Simulation summary

Formula, System, Functional, Remark, Ir 4f7/2 core-electron binding energy (CEBE) from E_F on a scale anchored to one measured line [eV], Iridium 4f7/2 core-electron binding energy shift (ΔCEBE) from the same level in the substrate [eV]
uncovered (111) face of iridium, "surface Ir atom (bonded to 9 Ir, and to S of the adsorbate; 0.1 Å above the adsorbate-free surface's top heavy atom) beside intact adsorbed MeSH, surface concentration Γ = 0.98 nm⁻²", PBEsol ΔSCF on r²SCAN+rVV10 geometries, "its lab check passed, but had no case like this", 60.68, -0.12